DFT results

Compound, Symmetry, System, Theory, Remark, Result
rhombohedral tin sesquiselenide(10-11) surface, #167, 8.7 Å thick film, r2SCAN, -, nearest-neighbor distance averaged over all atoms 2.647 Å; film thickness (nucleus to nucleus) 7.862 Å; closest atom–atom distance 2.555 Å
monoclinic Ba2CuAsO, #11, -, HSE06, -, "lattice parameter along the a axis 6.990 Å; lattice parameter b 4.218 Å; length of lattice vector c 8.799 Å; mass density 5.777 g/cm³; nearest-neighbor distance averaged over all atoms 2.384 Å; ∠(a, c) of the conventional cell 108.0 degrees"
monoclinic PdPtIn2F12, #12, -, rev-vdW-DF2, -, heat of formation -1.84 eV per atom
monoclinic MgCd4S2Se3, #8, "substitutional In on the Cd site (site 2 of 4), on 1 of 12 sublattice sites", r2SCAN, doubtful, substitutional energy 0.95 eV
hexagonal TiWAlC, #187, "neutral antisite W on the Ti sublattice, 32-site supercell, all Δμ = 0 relative to the elemental phases", SevenNet-l3i5 (machine-learned potential), -, energy of formation 1.62 eV
BaAuGe, P213, "As substituting for Ge, 1 in 8", r²SCAN+SOC, doubtful: it includes the strain energy of another functional's geometry, substitutional energy -0.61 eV
Pd5Sn, R32, "Au substituting for Pd (next to 10 Pd and 2 Sn), 1 in 20", rev-vdW-DF2, doubtful: it includes the strain energy of another functional's geometry, substitutional energy 0.03 eV
cubic K2TaSnO6, #225, "neutral K-site vacancy, periodic cell with 30 atoms", r2SCAN, -, mean radial displacement of the defect's first coordination shell (positive outward) 0.025 Å; largest displacement of a host atom 0.049 Å
Zr3CoBi, P21/m, -, r2SCAN, -, computed band gap 0.00 eV
CdHg2S3, Cm, "neutral Hg vacancy, 30-atom cell, from the pure elements", MACE-MPA-0 (machine-learned potential), -, energy of formation 1.81 eV
CrPd5Te, P4/mmm, -, MGGAC, not the ground state, DOS within ~0.4 eV of E_F 0.682 states/eV per atom; spin polarization near the Fermi level 55.90 %; largest local magnetic moment (spin contribution) 3.696 μB
tetragonal VRu4Ge3(100) surface, #139, 8.4 Å thick film, PBEsol, -, DOS within ~0.2 eV of E_F 0.420 states/eV per atom; largest local magnetic moment (spin contribution) 0.000 μB
orthorhombic Sn3ZnO4, #38, "2D sheet, 2L", HSE06+D3, -, computed lowest direct band-gap energy E_dir 2.520 eV
orthorhombic Ca2PdZn7, #21, "substitutional Y on the Ca site, on 1 of 6 sublattice sites", r2SCAN, doubtful, DOS within ~0.4 eV of E_F 0.389 states/eV per atom
monoclinic NbTi2Sn2S10, #12, -, rVV10, -, V/N 21.7 Å³/atom
PdPtGe, I-4m2, "(100) surface, 9.9 Å film", r2SCAN, -, nearest-neighbor distance averaged over all atoms 2.489 Å; film thickness (nucleus to nucleus) 8.190 Å; closest atom–atom distance 2.433 Å
rhombohedral Bi2AsSe(10-10) surface, #166, 10.6 Å thick film, HISS, -, computed band gap 0.00 eV
orthorhombic BaPtPdAl2(110) surface, #67, 4.5 Å thick film, v2-sregTM, -, vacuum work function 2.53 eV
Y3Ru2Ni, P4/mmm, "neutral Ru-on-Y antisite (8-fold site), 24-atom cell, from the pure elements", r2SCAN, doubtful: a label or description may not fit the structure that was computed, energy of formation 2.13 eV
tetragonal MgZr2Pt2, #127, "neutral Zr-site vacancy, periodic cell with 30 atoms", r2SCAN, -, mean radial displacement of the defect's first coordination shell (positive outward) 0.006 Å; largest displacement of a host atom 0.105 Å
tetragonal TiTaNb2N4(110) surface, #99, 10.8 Å thick film, r2SCAN, doubtful, vacuum work function 2.87 eV
tetragonal CoAgCu4(110) surface, #99, 7.3 Å thick film, HISS, -, computed band gap 0.00 eV
HgBiAs, -, "slab model of the (11-20) surface, approximately 8 Å thick, with In on the outermost Hg sites", HSE06, -, computed band gap 0.00 eV
orthorhombic TiRu6Al5(010) surface, #65, 6.3 Å thick film, optPBE-vdW, -, vacuum work function 4.84 eV
Ca2YGa6, -, "slab model of the (10-10) surface, approximately 13 Å in thickness, {11-20}-oriented in the parent hexagonal frame, scandium in place of the outermost calcium", PBEsol, -, DOS within ~0.2 eV of E_F 0.575 states/eV per atom
monoclinic hafnium germanate, #15, "substitutional N on the O site, on 1 of 16 sublattice sites", MACE-MPA-0 (machine-learned potential), -, substitutional energy 4.81 eV
hexagonal Sr2Ag3In6, #189, -, PET-MAD-S 1.6 (machine-learned potential), -, heat of formation -0.35 eV per atom
cubic Cs2KMoBr6, #225, -, HSE06, -, conduction-band effective mass 0.67 m_0
rock-salt hafnium carbide, -, -, HSE06, -, DOS within ~0.4 eV of E_F 0.098 states/eV per atom
orthorhombic TaVO5, #62, "substitutional Ge on the Ta site, on 1 of 4 sublattice sites", HSE06, doubtful: it includes the strain energy of another functional's geometry, substitutional energy 7.97 eV
monoclinic Hf2SnGeO8, #6, "substitutional Cl on the O site (site 5 of 8), on 1 of 16 sublattice sites", r2SCAN, -, computed width of the largest electronic gap close to E_F 2.145 eV; computed occupied-unoccupied gap 0.000 eV
rhombohedral IrNi, #166, "substitutional Cu on the Ni site, on 1 of 16 sublattice sites", LDA, -, DOS within ~0.4 eV of E_F 1.518 states/eV per atom